Computed values

Q: What does r2SCAN give for Sr2ZnUS5 (Cmc21)?
A: The DOS-weighted average of E − E_VBM over occupied S 3p states is -3.11 eV.

Task: estimate the r2SCAN+rVV10 result for Ag5Te2Se2 (C2/m, no. 12).
Answer: plasma frequency ωp 2.42 eV, root-mean-square Fermi velocity 4.14 ×10⁵ m/s, ρλ 38.2 ×10⁻¹⁶ Ω m², minimum plasma frequency 1.25 eV, Drude plasma energy (maximum over directions) 3.01 eV and ρλ along the most favorable axis 22.5 ×10⁻¹⁶ Ω m²

Task: estimate the r2SCAN result for Ba3Ir4Sn16 (I4/mmm, no. 139).
Answer: barium 5p occupation number per atom 6.0, occupied Ba 5p band center relative to the Fermi level -14.21 eV, iridium 5d occupation number per atom 8.2, occupied Ir 5d band center relative to the Fermi level -2.76 eV, tin 5s occupation number per atom 1.5 and occupied Sn 5s band center relative to the Fermi level -7.33 eV

Task: estimate the r2SCAN result for La2Pt4CuGe3 (P-4m2, no. 115).
Answer: optical absorption per unit volume of a small spherical particle in water between 400 and 700 nm 19 μm²/μm³ and optical absorption per unit volume of a small spherical particle in water between 700 and 1350 nm 7.2 μm²/μm³

Q: What does r2SCAN + SOC give for VCoIrAl (F-43m, no. 216)?
A: The spin contribution to the magnetization is 0.45 T.

Task: estimate the HSE06 result for Ba4Ag4Si2Te9 (Pbam, no. 55).
Answer: theoretical energy band gap 0.97 eV

Q: What does r2SCAN give for Y2InC (R-3m)?
A: The average net Bader charge per Y atom is 1.70 e, the average net Bader charge per In atom is -1.10 e and the average net Bader charge per C atom is -2.30 e.

Q: What does r2SCAN+U give for Sc2GaVO6 (R3, no. 146)?
A: The shear modulus is 38.8 GPa, the Young modulus is 109 GPa, the Poisson's ratio (μ) is 0.41, the crystallographic density Dx is 4.74 g/cm³, the bulk modulus under hydrostatic loading is 195 GPa and the elastic anisotropy index Aᵁ is 6.6.

Task: estimate the r2SCAN result for Mg3Au4Zn4 (Immm, no. 71).
Answer: DOS(EF) 0.32 per eV per atom

Q: What does r2SCAN+U give for Sr2Cu3O4Cl2 (I4/mmm, no. 139)?
A: The Cu–O nearest-neighbor distance is 1.93 Å, the Sr–O nearest-neighbor distance is 2.59 Å and the Sr–Cl nearest-neighbor distance is 3.08 Å.

Task: estimate the r2SCAN result for GdWO4Br (P-1).
Answer: me* at 14° from c 2.1 m₀, electron m* at 6° relative to the a axis 3.5 m₀ and effective mass of electrons (7° from the normal to the a–c plane) 5.7 m₀

Task: estimate the r2SCAN result for Tb3InS6 (Pnnm).
Answer: C11 130 GPa, C12 68.9 GPa, C13 51.0 GPa, C22 149 GPa, C23 52.6 GPa and C33 159 GPa